Relaxed structures from a DFT study of NF3 adsorbed on bare InP(110)

They can include metastable forms and reference structures, such as a clean host or a free molecule. Learned potentials proposed many of the starting structures, and made any amorphous part.

A slab (F3In30NP30), relaxed in r2SCAN+rVV10 with the first 24 atoms held:
64
Lattice="12.4857 0 0 0 11.7716 0 0 0 26" pbc="T T F"
P 2.082 1.655 5
P 6.243 1.657 5.001
P 10.404 1.655 5
P 2.081 7.543 5.002
P 6.243 7.545 5.001
P 10.405 7.543 5.002
In 0 0.414 5.651
In 4.163 0.413 5.651
In 8.323 0.413 5.651
In 0 6.3 5.651
In 4.162 6.301 5.651
In 8.323 6.301 5.651
In 2.083 2.927 7.23
In 6.243 2.928 7.231
In 10.403 2.927 7.23
In 2.08 8.813 7.234
In 6.243 8.815 7.232
In 10.406 8.813 7.234
P 0 4.403 7.308
P 4.162 4.407 7.311
P 8.323 4.407 7.311
P 0 10.293 7.313
P 4.161 10.292 7.313
P 8.325 10.292 7.313
In 0.002 0.01 9.392
In 4.163 0.007 9.395
In 8.324 0.009 9.392
P 2.083 1.507 9.387
P 6.243 1.507 9.39
P 10.406 1.506 9.388
In 4.163 5.897 9.389
In 8.322 5.898 9.389
In 12.483 5.898 9.384
P 2.08 7.393 9.39
P 6.243 7.397 9.391
P 10.403 7.397 9.391
In 2.077 2.934 11.538
In 10.406 2.926 11.542
P 4.164 4.403 11.463
P 8.324 4.4 11.461
P 12.483 4.409 11.46
In 2.083 8.812 11.548
In 10.407 8.816 11.549
P 0.003 10.294 11.474
P 4.162 10.292 11.477
P 8.324 10.292 11.472
In 6.243 2.921 11.55
In 6.244 8.813 11.552
In 0 0.423 13.129
In 8.32 0.417 13.131
In 0.003 6.298 13.123
In 4.169 6.294 13.124
In 8.336 6.292 13.12
In 4.152 0.405 13.153
P 2.074 1.678 13.766
P 6.239 1.657 13.782
P 10.402 1.661 13.777
P 2.087 7.534 13.776
P 6.255 7.527 13.775
P 10.41 7.54 13.779
N 3.87 10.822 15.601
F 4.553 9.667 15.873
F 2.585 10.507 15.962
F 4.27 11.654 16.618

A slab (F3In30NP30), relaxed in r2SCAN+rVV10 with the first 24 atoms held:
64
Lattice="12.4857 0 0 0 11.7716 0 0 0 26" pbc="T T F"
P 2.082 1.655 5
P 6.243 1.657 5.001
P 10.404 1.655 5
P 2.081 7.543 5.002
P 6.243 7.545 5.001
P 10.405 7.543 5.002
In 0 0.414 5.651
In 4.163 0.413 5.651
In 8.323 0.413 5.651
In 0 6.3 5.651
In 4.162 6.301 5.651
In 8.323 6.301 5.651
In 2.083 2.927 7.23
In 6.243 2.928 7.231
In 10.403 2.927 7.23
In 2.08 8.813 7.234
In 6.243 8.815 7.232
In 10.406 8.813 7.234
P 0 4.403 7.308
P 4.162 4.407 7.311
P 8.323 4.407 7.311
P 0 10.293 7.313
P 4.161 10.292 7.313
P 8.325 10.292 7.313
In 0.002 0.01 9.392
In 4.163 0.007 9.395
In 8.324 0.009 9.392
P 2.083 1.507 9.387
P 6.243 1.507 9.39
P 10.406 1.506 9.388
In 4.163 5.897 9.389
In 8.322 5.898 9.389
In 12.483 5.898 9.384
P 2.08 7.394 9.39
P 6.243 7.397 9.391
P 10.403 7.397 9.391
In 2.077 2.934 11.538
In 10.406 2.927 11.542
P 4.164 4.403 11.463
P 8.324 4.401 11.461
P 12.483 4.41 11.46
In 2.083 8.812 11.548
In 10.407 8.816 11.549
P 0.003 10.294 11.474
P 4.162 10.292 11.477
P 8.324 10.292 11.472
In 6.243 2.922 11.55
In 6.244 8.813 11.552
In 0 0.423 13.129
In 8.321 0.417 13.131
In 0.003 6.298 13.123
In 4.169 6.294 13.124
In 8.336 6.292 13.121
In 4.152 0.405 13.152
P 2.074 1.678 13.766
P 6.24 1.657 13.781
P 10.402 1.661 13.777
P 2.087 7.534 13.776
P 6.255 7.528 13.775
P 10.41 7.54 13.779
N 3.874 10.829 15.602
F 4.565 9.681 15.881
F 2.59 10.503 15.961
F 4.263 11.669 16.617

A slab (F3In30NP30), relaxed in r2SCAN+rVV10 with the first 24 atoms held:
64
Lattice="12.4857 0 0 0 11.7716 0 0 0 26" pbc="T T F"
P 2.082 1.655 5
P 6.243 1.657 5.001
P 10.404 1.655 5
P 2.081 7.543 5.002
P 6.243 7.545 5.001
P 10.405 7.543 5.002
In 0 0.414 5.651
In 4.163 0.413 5.651
In 8.323 0.413 5.651
In 0 6.3 5.651
In 4.162 6.301 5.651
In 8.323 6.301 5.651
In 2.083 2.927 7.23
In 6.243 2.928 7.231
In 10.403 2.927 7.23
In 2.08 8.813 7.234
In 6.243 8.815 7.232
In 10.406 8.813 7.234
P 0 4.403 7.308
P 4.162 4.407 7.311
P 8.323 4.407 7.311
P 0 10.293 7.313
P 4.161 10.292 7.313
P 8.325 10.292 7.313
In 4.16 0.012 9.39
In 8.323 0.015 9.388
In 12.484 0.015 9.388
P 2.08 1.513 9.39
P 6.241 1.512 9.391
P 10.403 1.514 9.39
In -0.001 5.893 9.388
In 4.16 5.893 9.394
In 8.32 5.895 9.39
P 2.079 7.393 9.39
P 6.24 7.393 9.389
P 10.403 7.391 9.389
In 2.076 2.929 11.55
In 6.238 2.93 11.549
In 10.401 2.932 11.549
P 4.157 4.409 11.478
P 8.319 4.409 11.474
P 12.482 4.409 11.473
In 2.078 8.812 11.547
In 6.241 8.816 11.543
In 10.401 8.813 11.542
P 4.158 10.292 11.466
P 8.322 10.293 11.462
P 12.481 10.288 11.459
In 4.154 0.414 13.125
In 8.321 0.412 13.123
In 12.472 0.406 13.119
In 8.321 6.308 13.13
In 12.483 6.307 13.13
In 4.16 6.289 13.158
P 2.065 1.644 13.774
P 6.239 1.651 13.778
P 10.399 1.654 13.778
P 10.402 7.549 13.778
P 2.076 7.552 13.778
P 6.243 7.554 13.773
N 4.264 4.929 15.662
F 3.98 3.596 15.77
F 5.47 5.032 16.31
F 3.393 5.493 16.563

A slab (F3In30NP30), relaxed in r2SCAN+rVV10 with the first 24 atoms held:
64
Lattice="12.4857 0 0 0 11.7716 0 0 0 26" pbc="T T F"
P 2.082 1.655 5
P 6.243 1.657 5.001
P 10.404 1.655 5
P 2.081 7.543 5.002
P 6.243 7.545 5.001
P 10.405 7.543 5.002
In 0 0.414 5.651
In 4.163 0.413 5.651
In 8.323 0.413 5.651
In 0 6.3 5.651
In 4.162 6.301 5.651
In 8.323 6.301 5.651
In 2.083 2.927 7.23
In 6.243 2.928 7.231
In 10.403 2.927 7.23
In 2.08 8.813 7.234
In 6.243 8.815 7.232
In 10.406 8.813 7.234
P 0 4.403 7.308
P 4.162 4.407 7.311
P 8.323 4.407 7.311
P 0 10.293 7.313
P 4.161 10.292 7.313
P 8.325 10.292 7.313
P 2.072 1.507 9.383
P 6.237 1.465 9.356
P 10.406 1.501 9.384
In 0.002 5.907 9.39
In 4.165 5.897 9.399
In 8.335 5.911 9.381
P 2.087 7.406 9.403
P 6.247 7.396 9.393
P 10.406 7.422 9.411
In 4.133 11.77 9.388
In 8.337 11.764 9.395
In 12.483 11.77 9.403
In 6.238 2.962 11.406
P 8.333 4.396 11.434
P 4.176 10.313 11.45
In 10.427 2.942 11.521
P 0.024 4.404 11.459
P 4.158 4.403 11.494
P 8.275 10.307 11.5
P 12.477 10.31 11.505
In 2.094 2.897 11.553
In 2.087 8.837 11.567
In 6.21 8.791 11.572
In 10.386 8.832 11.597
In 8.291 0.49 13.085
N 6.305 1.527 13.111
In 8.29 6.247 13.146
In 12.477 6.299 13.124
In 0.036 0.452 13.165
In 4.16 6.309 13.162
In 4.231 0.265 13.299
P 2.162 1.674 13.784
P 10.386 1.703 13.77
P 2.068 7.543 13.783
P 6.244 7.534 13.803
P 10.378 7.502 13.786
F 7.146 3.557 14.448
P 6.175 2.255 14.6
F 5.167 11.223 14.85
F 7.272 1.394 15.416
